Computed values

crystal, symmetry, theory, shear elastic modulus [GPa], Young's modulus [GPa]
CaIn5O8, "F-43m, cubic", r2SCAN meta-GGA, 41, 113